Computed values

An ordered monolayer of the sulfonic acid C6H6O3S (R-SO3H → RSO3* + ½ H2, R = phenyl) on adsorbate-free Au(111) surface (4.58 molecules per square nanometre, with 2 in the computational cell) was studied in r2SCAN+rVV10 on rev-vdW-DF2 geometries (remark: not checked against measurements; without the herringbone reconstruction), where its SAM formation energy per molecule vs the unfunctionalized surface and gas-phase precursor (negative if exothermic) equals -0.73 eV and its bare-substrate work function equals 5.29 eV.
Within r2SCAN, a N dopant on an O site paired with a N dopant on an O site in rhombohedral LAO (charge +4, C1 symmetry, atom: one of the defect's two N, with 1 N, 1 Al and 2 La as neighbours) (remark: the structure may be metastable in r2SCAN) is found to have an on-site force constant along the stiffest axis (all other atoms fixed) of 134.2 eV/Å², an on-site force constant along the intermediate principal axis (all other atoms fixed) of 6.92 eV/Å² and a lowest eigenvalue of the single-atom Hessian (all other atoms frozen) of 4.41 eV/Å².